Computed values

Calculations on the first intermediate in the aqueous cleavage of the Si-O bond of Si(OH)3-OSi(OH)3 (a cluster model of SiO2) by HF with acetic acid (3 further explicit waters, etchant at 1 mol/L, its parts already together, associative path; at this point: adduct) with ωB97M-V/SMD//B3LYP-D4 yield a Si-O WBO (bond to leaving group) of 0.56, a charge of the central Si in Knizia's intrinsic atomic orbital scheme of 1.92 e, a q_IAO(leaving O) of -1.05 e and a new-bond Si–F Wiberg index of 0.48.

Calculations on the first transition state in the aqueous cleavage of the Si-O bond of Si(OSiH3)(CH3)2-OSiH3 (a cluster model of a low-k organosilicate) by acid hydrolysis with H3O⁺ (3 further explicit waters, etchant at 1 mol/L, associative path; at this point: Si-O forms and H transfer) with ωB97M-V/SMD//B3LYP-D4 yield a Si-O WBO (bond to leaving group) of 0.47, a charge of the central Si in Knizia's intrinsic atomic orbital scheme of 1.67 e, a q_IAO(leaving O) of -0.87 e and a Si-O Wiberg bond order (forming bond) of 0.22.

Calculations on the first transition state for Si–O bond cleavage in Si(OH)₂F-OSiH₃ (SiO₂ cluster model) by NH₃ in water (3 further explicit waters, etchant at 1 mol/L, associative path; at this point: Si-N forms) with ωB97M-V/SMD//B3LYP-D4 yield a Si-O WBO (bond to leaving group) of 0.72, a charge of the central Si in Knizia's intrinsic atomic orbital scheme of 1.97 e, a q_IAO(leaving O) of -1.02 e and a Si-N Wiberg bond order (forming bond) of 0.13.

Calculations on the second transition state in the aqueous cleavage of the Si-O bond of Si(OSiH3)2(CH3)-OSiH3 (a cluster model of a low-k organosilicate) by NH3 (3 further explicit waters, etchant at 1 mol/L, associative path; at this point: Si-O breaks) with ωB97M-V/SMD//B3LYP-D4 yield a Si-O WBO (bond to leaving group) of 0.17, a charge of the central Si in Knizia's intrinsic atomic orbital scheme of 1.78 e and a q_IAO(leaving O) of -1.03 e.

With ωB97M-V/SMD//B3LYP-D4, we obtain for the second transition state in the aqueous cleavage of the Si-O bond of Si(OH)2-O in the ring Si(OH)2O(Si(OH)2O) (a cluster model of strained SiO2) by HF2⁻ (3 further explicit waters, etchant at 1 mol/L, associative path; at this point: Si-O breaks and H transfer) a Si-O WBO (bond to leaving group) of 0.25, a charge of the central Si in Knizia's intrinsic atomic orbital scheme of 1.95 e and a q_IAO(leaving O) of -0.99 e.

Calculations on the second intermediate in the aqueous cleavage of the Si-O bond of Si(NHSiH3)(OSiH3)(OH)-OSiH3 (a cluster model of silicon oxynitride) by water (3 further explicit waters, in pure water, associative path; at this point: adduct) with ωB97M-V/SMD//B3LYP-D4 yield a Si-O WBO (bond to leaving group) of 0.51, a charge of the central Si in Knizia's intrinsic atomic orbital scheme of 1.81 e and a q_IAO(leaving O) of -1.01 e.

Calculations on the intermediate in the aqueous cleavage of the Si-O bond of SiF-O at a corner of the cage Si4O6, whose other corners bear H (a cluster model of SiO2) by F⁻ (3 further explicit waters, etchant at 1 mol/L, associative path; at this point: adduct) with ωB97M-V/SMD//B3LYP-D4 yield a Si-O WBO (bond to leaving group) of 0.51, a charge of the central Si in Knizia's intrinsic atomic orbital scheme of 1.96 e and a q_IAO(leaving O) of -1.02 e.

Calculations on the fourth intermediate in the aqueous cleavage of the Si-O bond of Si(OSiH3)3-OH (a cluster model of SiO2) by HF with HCl (3 further explicit waters, etchant at 1 mol/L, its parts already together, associative path; at this point: adduct) with ωB97M-V/SMD//B3LYP-D4 yield a Si-O WBO (bond to leaving group) of 0.31, a charge of the central Si in Knizia's intrinsic atomic orbital scheme of 1.93 e, a q_IAO(leaving O) of -0.68 e and a new-bond Si–F Wiberg index of 0.53.

With ωB97M-V/SMD//B3LYP-D4, we obtain for the first transition state in the aqueous cleavage of the Si-O bond of SiH3-OSiH3 (a cluster model of hydrogen silsesquioxane) by water (3 further explicit waters, in pure water, associative path; at this point: Si-O forms and 2 H transfers) a Si-O WBO (bond to leaving group) of 0.45, a charge of the central Si in Knizia's intrinsic atomic orbital scheme of 1.00 e, a q_IAO(leaving O) of -1.03 e and a Si-O Wiberg bond order (forming bond) of 0.48.

With ωB97M-V/SMD//B3LYP-D4, we obtain for TS2 (Si(OSiH₃)(OH)₂-OSiH₃ + HF, Si–O cleavage, SiO₂ cluster model, aq.) (4 further explicit waters, etchant at 1 mol/L, associative path; at this point: H transfer) a Si-O WBO (bond to leaving group) of 0.67, a charge of the central Si in Knizia's intrinsic atomic orbital scheme of 1.92 e and a q_IAO(leaving O) of -1.01 e.

Calculations on the first transition state in the aqueous cleavage of the Si-O bond of Si(OH)3-OGa(OH)2(H2O) (a cluster model of a silicate of Ga) by H3PO4 (3 further explicit waters, etchant at 1 mol/L, associative path; at this point: Si-O forms and 2 H transfers) with ωB97M-V/SMD//B3LYP-D4 yield a Si-O WBO (bond to leaving group) of 0.62, a charge of the central Si in Knizia's intrinsic atomic orbital scheme of 1.87 e, a q_IAO(leaving O) of -0.93 e and a Si-O Wiberg bond order (forming bond) of 0.46.

Calculations on aqueous SiF3-OH (before any attack on the bond shown by the dash) with ωB97M-V/SMD//B3LYP-D4 yield a Si-O WBO (bond to leaving group) of 0.82, a charge of the central Si in Knizia's intrinsic atomic orbital scheme of 2.16 e, a q_IAO(leaving O) of -0.90 e, a highest occupied orbital eigenvalue εH of -13.021 eV and a lowest virtual orbital energy εL (possibly a diffuse state) of 0.587 eV.